1. a shorted capacitor of monoclinic (P21/c) Hf0.5Zr0.5O2 (001) between O-ended RuO2(100) electrodes, 8 cation planes thick, ordered alloy, clamped to the polar phase's lattice, twofold axis a along the polar phase's long axis, rutile RuO2 strained to fit the film, abrupt single-domain model, at the wider of its two interfaces: r2SCAN+rVV10 (remark: not checked against measurements; the film reconstructed here) number of contacts per unit area between film O and electrode Ru atoms 6.3 per nm², shortest O(film)–Ru(electrode) distance 1.89 Å, interatomic distance averaged over O(film)···Ru(electrode) contacts 1.99 Å, number of contacts per unit area between film Zr and electrode O atoms 5.0 per nm², shortest Zr(film)–O(electrode) distance 2.09 Å, interatomic distance averaged over Zr(film)···O(electrode) contacts 2.37 Å